Calculated properties

HSE06 gives a vacant O site near the boundary between HfO₂/SiO₂ and a Si₀.₇₅Ge₀.₂₅(001) layer constrained to the in-plane Si lattice constant (0.3 Å into the Si0.75Ge0.25 from interface 1, the upper (001) face of Si0.75Ge0.25 against SiO2, total charge 0, reaction: among the atoms of Si-Si + HCl, a step that breaks Si-Si and O-H and forms Si-H and Si-H) (remark: one path at one site in one model; not checked against measurements) an energy of the initial state relative to the neutral site alone and HCl in the gas of -0.83 eV.

HSE06 gives a regular In-O bond near the interface of amorphous SiO2 on amorphous InGaZnO4 (model 2) (0.4 Å into the amorphous SiO2 from interface 1, total charge 0, reaction: among the atoms of In-O + HCl, a step that breaks In-O, In-O and In-O and forms In-O, In-O, In-Cl and Zn-O) (remark: one path at one site in one model; an end point may not be fully relaxed; may include a change elsewhere in the stack; not checked against measurements) an energy of the initial state relative to the neutral site alone and HCl in the gas of 1.08 eV.

r2SCAN gives regular Si–Si bond near the Si(001)/SiO₂ interface (0.2 Å into the amorphous SiO2 from interface 2, total charge 0, reaction: Si-Si + HCl → Si-Cl + H-Si) (remark: one path at one site in one model; an end point may not be fully relaxed; not checked against measurements) an energy of the initial state relative to the neutral site alone and HCl in the gas of 0.18 eV.